DFT results

When the reaction [C5H4N]* + Hf(NMe2)4 → NMe2* + [C5H4N]Hf(NMe2)3* (Hf(NMe2)4 = tetrakis(dimethylamido)hafnium) at a full inhibitor layer of pyridine (bound by pyridine → C5H4N* + ½ H2; 4.6 per nm²) on clean Mo(110) surface (1.54 nm² cell, gas at 10 Pa) is calculated with transition-state theory on optB88-vdW//r2SCAN+rVV10 (remark: not checked against measurements; a structure isn't fully relaxed; from a constrained structure, not a true saddle; the final products' energy is unknown; with estimated vibrations), the log10 of the net rate per site in s⁻¹, ignoring competing reactions (150 °C) is -43.2, the log10 of the net rate per site in s⁻¹, ignoring competing reactions (250 °C) is -36.1 and the log10 of the net rate per site in s⁻¹, ignoring competing reactions (350 °C) is -31.3. We ran transition-state theory on rev-vdW-DF2//r2SCAN+rVV10 on the reaction AlMe3 → AlMe2* + Me* (AlMe3 = trimethylaluminium) on amorphous HfO2 with 6.7 OH per 100 Å² of surface (1.19 nm² cell, gas at 10 Pa) (remark: this method missed its lab check on sticking probabilities; one patch of a glass that a learned potential made; the product can fall back, so it assumes a further step that takes 1 s; with estimated vibrations) and found that its log10 of the net rate per site in s⁻¹, ignoring competing reactions (150 °C) is 0.3, its log10 of the net rate per site in s⁻¹, ignoring competing reactions (250 °C) is -2.3, its log10 of the net rate per site in s⁻¹, ignoring competing reactions (350 °C) is -4.4 and its log10 of the net rate per site in s⁻¹, ignoring competing reactions (450 °C) is -5.9. We ran transition-state theory on r2SCAN+rVV10 on the reaction Hf(NMe2)4 → Hf(NMe2)3* + NMe2* (Hf(NMe2)4 = tetrakis(dimethylamido)hafnium) at a full inhibitor layer of hexanethiol (bound by HexSH → C6H13S* + ½ H2; 5.7 per nm²), less one molecule per cell, on clean Ru(0001) surface (1.57 nm² cell, gas at 10 Pa) (remark: not checked against measurements; a structure isn't fully relaxed; from a constrained structure, not a true saddle; the final products' energy is unknown; with estimated vibrations) and found that its log10 of the net rate per site in s⁻¹, ignoring competing reactions (150 °C) is -74.4, its log10 of the net rate per site in s⁻¹, ignoring competing reactions (250 °C) is -61.5 and its log10 of the net rate per site in s⁻¹, ignoring competing reactions (350 °C) is -52.7. We ran transition-state theory on ωB97M-V//r2SCAN+rVV10 on the reaction PH3 → PH2* + H* (with the H going to the surface's N or O, opening one of the surface's Si-N bonds) on amorphous Si2N2O slab bearing NH2 (1.7 nm⁻²), OH (3.4 nm⁻²) and NH (3.4 nm⁻²) (1.18 nm² cell, gas at 10 Pa) (remark: r2SCAN+rVV10 missed its lab check on sticking probabilities; its edge-sharing tetrahedra may be unusually reactive; one patch of a glass that a learned potential made; the product can fall back, so it assumes a further step that takes 1 s; the slab has a lower form) and found that its log10 of the net rate per site in s⁻¹, ignoring competing reactions (150 °C) is -19.9, its log10 of the net rate per site in s⁻¹, ignoring competing reactions (250 °C) is -16.0, its log10 of the net rate per site in s⁻¹, ignoring competing reactions (350 °C) is -14.7 and its log10 of the net rate per site in s⁻¹, ignoring competing reactions (450 °C) is -14.2. We ran transition-state theory on optB88-vdW//r2SCAN+rVV10 on the reaction N-H* + Hf(MeCp)2Me(OMe) → N-Hf(MeCp)2Me* + MeOH (Hf(MeCp)2Me(OMe) = methoxo(methyl)bis(methylcyclopentadienyl)hafnium) at a full inhibitor layer of acetic acid (bound by AcOH + NH2* → C2H3O2* + NH3; 4.3 per nm²) on a-Si3N4 with 4.3 NH2/nm² and 4.3 NH/nm² (1.16 nm² cell, gas at 10 Pa) (remark: not checked against measurements; a spectator ligand has slipped on or left its metal; its edge-sharing tetrahedra may be unusually reactive; one patch of a glass that a learned potential made; the slab has a lower form; with estimated vibrations) and found that its log10 of the net rate per site in s⁻¹, ignoring competing reactions (150 °C) is -21.1, its log10 of the net rate per site in s⁻¹, ignoring competing reactions (250 °C) is -18.0 and its log10 of the net rate per site in s⁻¹, ignoring competing reactions (350 °C) is -15.9. We ran transition-state theory on r2SCAN+rVV10 on the reaction [C4H10O3P]* + Mo(cht)(CO)3 → [C4H10O3P]Mo(cht)(CO)2* + CO (Mo(cht)(CO)3 = tricarbonyl(cycloheptatriene)molybdenum) at a full inhibitor layer of butylphosphonic acid (bound by BuPO3H2 + OH* → PC4H10O3* + H2O; 3.4 per nm²) on amorphous SiO2 with 4.1 OH per 100 Å² of surface (1.45 nm² cell, gas at 10 Pa) (remark: not checked against measurements; a spectator ligand has slipped on or left its metal; an unconfirmed saddle; one patch of a glass that a learned potential made; the separated products may be too high; the slab has a lower form; with estimated vibrations) and found that its log10 of the net rate per site in s⁻¹, ignoring competing reactions (150 °C) is -16.1, its log10 of the net rate per site in s⁻¹, ignoring competing reactions (250 °C) is -13.0 and its log10 of the net rate per site in s⁻¹, ignoring competing reactions (350 °C) is -10.9. When the reaction RuO4 → RuO3* + O* at a full inhibitor layer of CF3COOH (bound by CF3COOH → C2O2F3* + ½ H2; 5.6 per nm²) on bare TiN(100) surface (1.78 nm² cell, gas at 10 Pa) is calculated with transition-state theory on r2SCAN+rVV10 (remark: not checked against measurements; from a constrained structure, not a true saddle; its electronic state is in doubt; other bonds change too; the inhibitors move aside, over an unknown barrier; the product can fall back, so it assumes a further step that takes 1 s; the top may be a constrained point on the way into the layer; with estimated vibrations), the log10 of the net rate per site in s⁻¹, ignoring competing reactions (150 °C) is -14.1, the log10 of the net rate per site in s⁻¹, ignoring competing reactions (250 °C) is -11.4 and the log10 of the net rate per site in s⁻¹, ignoring competing reactions (350 °C) is -11.0. We ran transition-state theory on rev-vdW-DF2//r2SCAN+rVV10 on the reaction [C6H6N]* + MoCl5 → Cl* + [C6H6N]MoCl4 at a full inhibitor layer of aniline (bound by aniline + OH* → C6H6N* + H2O; 4.2 per nm²), less one molecule per cell, on Cu native-oxide surrogate, Cu2O(100) with 5.6 bridging OH per square nanometer (1.43 nm² cell, gas at 10 Pa) (remark: not checked against measurements; a structure isn't fully relaxed; from a constrained structure, not a true saddle; the adsorbed precursor is ionized, so this holds only at about one per cell; with estimated vibrations) and found that its log10 of the net rate per site in s⁻¹, ignoring competing reactions (250 °C) is -3.3, its log10 of the net rate per site in s⁻¹, ignoring competing reactions (400 °C) is -2.4 and its log10 of the net rate per site in s⁻¹, ignoring competing reactions (550 °C) is -2.0. When the reaction Ru(EtCp)2 → Ru(EtCp)* + EtCp* (Ru(EtCp)2 = bis(ethylcyclopentadienyl)ruthenium) on bare amorphous Al2O3 (1.11 nm² cell, gas at 10 Pa) is calculated with transition-state theory on HSE06-D3(BJ)//r2SCAN+rVV10 (remark: r2SCAN+rVV10 missed its lab check on sticking probabilities; includes a rearrangement of the surface; one patch of a glass that a learned potential made; the product can fall back, so it assumes a further step that takes 1 s; the saddle covers only part of the step), the log10 of the net rate per site in s⁻¹, ignoring competing reactions (150 °C) is -20.5, the log10 of the net rate per site in s⁻¹, ignoring competing reactions (250 °C) is -16.4, the log10 of the net rate per site in s⁻¹, ignoring competing reactions (350 °C) is -14.7 and the log10 of the net rate per site in s⁻¹, ignoring competing reactions (450 °C) is -14.5. When the reaction AlMe3 → AlMe2* + Me* (AlMe3 = trimethylaluminium) at a full inhibitor layer of acetic acid (bound by AcOH → C2H3O2* + ½ H2; 7.4 per nm²) on clean W(110) surface (1.48 nm² cell, gas at 10 Pa) is calculated with transition-state theory on r2SCAN+rVV10 (remark: not checked against measurements; from a constrained structure, not a true saddle; the final products' energy is unknown; with estimated vibrations), the log10 of the net rate per site in s⁻¹, ignoring competing reactions (150 °C) is -54.7, the log10 of the net rate per site in s⁻¹, ignoring competing reactions (250 °C) is -44.0 and the log10 of the net rate per site in s⁻¹, ignoring competing reactions (350 °C) is -37.2. We ran transition-state theory on optB88-vdW//r2SCAN+rVV10 on the reaction O-H* + MoO2Cl2 → O-MoO2Cl* + HCl at a full inhibitor layer of bis(dimethylamino)dimethylsilane (bound by SiMe2(NMe2)2 + H* → SiC4H12N* + C2H7N; 3.1 per nm²) on amorphous Ta2O5 with 4.7 OH per 100 Å² of surface (1.27 nm² cell, gas at 10 Pa) (remark: not checked against measurements; an unconfirmed saddle; one patch of a glass that a learned potential made; the separated products may be too high; the slab has a lower form; with estimated vibrations) and found that its log10 of the net rate per site in s⁻¹, ignoring competing reactions (250 °C) is -6.0, its log10 of the net rate per site in s⁻¹, ignoring competing reactions (400 °C) is -4.9 and its log10 of the net rate per site in s⁻¹, ignoring competing reactions (550 °C) is -4.1. When the reaction HfI4 → HfI3* + I* on amorphous MoO3 with an OH density of 4.1 nm⁻², as a model of native Mo oxide (1.46 nm² cell, gas at 10 Pa) is calculated with transition-state theory on HSE06-D3(BJ)//r2SCAN+rVV10 (remark: r2SCAN+rVV10 missed its lab check on sticking probabilities; a higher saddle may lie on the way; includes a rearrangement of the surface; no saddle was found; one patch of a glass that a learned potential made; the path is probably at a poor site; the product can fall back, so it assumes a further step that takes 1 s), the log10 of the net rate per site in s⁻¹, ignoring competing reactions (150 °C) is -0.5, the log10 of the net rate per site in s⁻¹, ignoring competing reactions (250 °C) is -1.7, the log10 of the net rate per site in s⁻¹, ignoring competing reactions (350 °C) is -3.7 and the log10 of the net rate per site in s⁻¹, ignoring competing reactions (450 °C) is -5.1. When the reaction O-H* + Ru(tmm)(CO)3 → O-Ru(CO)3(tmm·H)* (Ru(tmm)(CO)3 = tricarbonyl(trimethylenemethane)ruthenium) at a full inhibitor layer of butylphosphonic acid (bound by BuPO3H2 + OH* → PC4H10O3* + H2O; 3.4 per nm²), less one molecule per cell, on amorphous TiO2 with 4.1 OH per nm² (1.46 nm² cell, gas at 10 Pa) is calculated with transition-state theory on optB88-vdW//r2SCAN+rVV10 (remark: not checked against measurements; a higher saddle may lie on the way; a lower path may exist; from a constrained structure, not a true saddle; one patch of a glass that a learned potential made; the product can fall back, so it assumes a further step that takes 1 s; the reference layer relaxed to a lower form; with estimated vibrations), the log10 of the net rate per site in s⁻¹, ignoring competing reactions (150 °C) is -26.7, the log10 of the net rate per site in s⁻¹, ignoring competing reactions (250 °C) is -24.1 and the log10 of the net rate per site in s⁻¹, ignoring competing reactions (350 °C) is -22.5. When the reaction O-H* + HfCpCl3 → O-Hf(C5H5)Cl2* + HCl (HfCpCl3 = trichloro(cyclopentadienyl)hafnium) on amorphous WO3 with 4.1 OH per nm² (a model of tungsten's native oxide) (1.46 nm² cell, gas at 10 Pa) is calculated with transition-state theory on ωB97M-V//r2SCAN+rVV10 (remark: r2SCAN+rVV10 missed its lab check on sticking probabilities; a lower path may exist; one patch of a glass that a learned potential made), the log10 of the net rate per site in s⁻¹, ignoring competing reactions (150 °C) is 3.4, the log10 of the net rate per site in s⁻¹, ignoring competing reactions (250 °C) is 2.7, the log10 of the net rate per site in s⁻¹, ignoring competing reactions (350 °C) is 1.8 and the log10 of the net rate per site in s⁻¹, ignoring competing reactions (450 °C) is 1.2. When the reaction SiH3Me → SiH2Me* + H* (SiH3Me = methylsilane) on pristine Si(100) with tilted dimers in a p(2×2) arrangement (1.18 nm² cell, gas at 10 Pa) is calculated with transition-state theory on optB88-vdW//r2SCAN+rVV10 (remark: r2SCAN+rVV10 missed its lab check on sticking probabilities; a lower path may exist), the log10 of the net rate per site in s⁻¹, ignoring competing reactions (150 °C) is 2.8, the log10 of the net rate per site in s⁻¹, ignoring competing reactions (250 °C) is 2.4, the log10 of the net rate per site in s⁻¹, ignoring competing reactions (350 °C) is 2.2 and the log10 of the net rate per site in s⁻¹, ignoring competing reactions (450 °C) is 2.0. We ran transition-state theory on HSE06-D3(BJ)//r2SCAN+rVV10 on the reaction Ru(PhEt)(Et-chd) → Ru(PhEt)* + Et-chd (Ru(PhEt)(Et-chd) = (1-ethyl-1,4-cyclohexadiene)(ethylbenzene)ruthenium) on hydroxylated m-ZrO2(-111) with 4.5 bridging OH/nm² (1.33 nm² cell, gas at 10 Pa) (remark: r2SCAN+rVV10 missed its lab check on sticking probabilities; a lower path may exist; a structure isn't fully relaxed; with estimated vibrations) and found that its log10 of the net rate per site in s⁻¹, ignoring competing reactions (150 °C) is -11.1, its log10 of the net rate per site in s⁻¹, ignoring competing reactions (250 °C) is -8.6, its log10 of the net rate per site in s⁻¹, ignoring competing reactions (350 °C) is -7.5 and its log10 of the net rate per site in s⁻¹, ignoring competing reactions (450 °C) is -6.6.